formula & symmetry & lab value & theory & formation energy [eV/atom] \\
\hline
Th3Sb4 & I-43d & - & r²SCANh & -1.19 \\
HoLiS$_2$ & Fd-3m, No. 227 & - & r²SCAN+rVV10 & -2.14 \\
GeNb$_2$O$_6$ & C2/c, No. 15 & - & r²SCAN+rVV10 & -2.58 \\
MgAlNOF6 & Imma & - & HSE06+D3 & -2.69 \\
Ag$_2$HgS$_4$Sn & I-42m, No. 121 & - & r2SCAN & -0.30 \\
GaSbTe$_3$Zn$_3$ & Pmm2, No. 25 & - & r²SCAN+rVV10 & -0.42 \\
Ni$_3$O$_8$Rb$_2$Sb & P-1, No. 2 & - & r²SCAN+U & -1.38 \\
Ag$_2$PdPtS$_4$ & P2/m, No. 10 & - & HSE06 & -0.31 \\
AlBW MAB phase & - & - & r²SCAN+rVV10 & -0.33 \\
Li$_2$O$_4$TiZn & Pmn2$_1$, No. 31 & - & r²SCANh & -2.56 \\
Sr21La6O26 & Immm & - & r2SCAN & -2.88 \\
LiYMg2Cd4Te8 & P-3m1 & - & r²SCAN+rVV10 & -0.87 \\
BiF$_3$ & R-3c, No. 167 & BiF3 (phase not stated): formation enthalpy -900 kJ/mol (298 K) & r2SCAN & -2.51 \\
GeLa$_4$LuPb$_3$ & C2/m, No. 12 & - & r2SCAN & -0.82 \\
CoGaMo & F-43m, No. 216 & - & r²SCAN+rVV10 & -0.08 \\
GaGe$_2$OsRe & I4mm, No. 107 & - & r²SCAN+rVV10 & 0.09 \\